Sr$_2$OsIr$_3$ (space group R$\bar{3}$m)
functional: r²SCAN
density: 13.70 g/cm³
cohesive energy: 5.67 eV/atom
states at Fermi level: 0.77 per eV per atom

half-Heusler TiFeSb
functional: r²SCAN
density: 6.94 g/cm³
energy above competing phases: 22 meV/atom
cohesive energy: 4.32 eV/atom
states at Fermi level: 0.40 per eV per atom

GaSbO$_4$ (space group P$\bar{4}$2$_1$m)
functional: r²SCAN+rVV10
density: 6.61 g/cm³
cohesive energy: 4.74 eV/atom
expt.: GaSbO4 (tetragonal, P42/mnm): density = 6.57 g/cm³

Na$_4$SnS$_4$ (space group P$\bar{4}$2$_1$c)
functional: r²SCAN+rVV10
density: 2.70 g/cm³
energy above competing phases: -26 meV/atom
cohesive energy: 3.41 eV/atom
expt.: density = 2.64 g/cm³ (tetragonal, experimental density)

Ba$_2$Zn(BO$_3$)$_2$ (space group R$\bar{3}$m)
functional: r²SCAN
density: 5.53 g/cm³
energy above competing phases: 22 meV/atom
cohesive energy: 5.90 eV/atom

NaHf4Tc3Au2 (space group P4/mmm)
functional: r²SCAN
density: 12.74 g/cm³
energy above competing phases: 19 meV/atom
cohesive energy: 5.73 eV/atom
states at Fermi level: 0.60 per eV per atom

BaLaPt$_2$ (space group Pmmn)
functional: r²SCAN
density: 10.06 g/cm³
cohesive energy: 5.40 eV/atom
states at Fermi level: 0.593 per eV per atom

LaZrSb (space group I4/mmm)
functional: r²SCAN+rVV10
density: 6.97 g/cm³
energy above competing phases: 51 meV/atom
cohesive energy: 5.30 eV/atom
states at Fermi level: 0.76 per eV per atom

Cs4PdPtC4 (space group P-3m1)
functional: r²SCAN+rVV10
density: 5.13 g/cm³
energy above competing phases: 0 meV/atom
cohesive energy: 4.56 eV/atom

BaTa$_2$O$_3$(AsO$_4$)$_2$ (space group R$\bar{3}$c)
functional: r²SCAN
density: 5.86 g/cm³
energy above competing phases: -15 meV/atom
cohesive energy: 5.89 eV/atom

Ba2MgH6 (space group P-3m1)
functional: r²SCAN
density: 3.99 g/cm³
energy above competing phases: -23 meV/atom
cohesive energy: 2.77 eV/atom

LuTa7Rh2 (space group P4/mmm)
functional: r²SCAN
density: 15.49 g/cm³
energy above competing phases: 41 meV/atom
cohesive energy: 7.40 eV/atom
states at Fermi level: 0.87 per eV per atom